First-principles data

V2N [P-31m], antimony-for-nitrogen substitution (Sb_N), lowest-energy inequivalent site, rich limits bounded by the elemental phases or spontaneous vacancy formation, competing compounds not considered by RPBE on r²SCAN geometries (remark: not checked against measurements) => solution energy of Sb under V-rich conditions, relative to bulk Sb 5.62 eV, solution energy of Sb under N-rich conditions, relative to bulk Sb 8.17 eV